First-principles data

With r²SCAN ΔSCF on r²SCAN+rVV10 geometries, we obtain for a Sn atom (bonded to 4 F, and to 2 O of the surface) of intact adsorbed SnF4 on (101) surface of α-cristobalite SiO₂ with a single-silanol density of 4.9 nm⁻² (adsorbate coverage of 0.61 per nm²) (remark: its lab check passed, but had no case like this; its calibration, in a metal, may not carry over) a BE(Sn 3d5/2) relative to E_vac of the surface prior to adsorption (single-line experimental calibration) of 493.94 eV.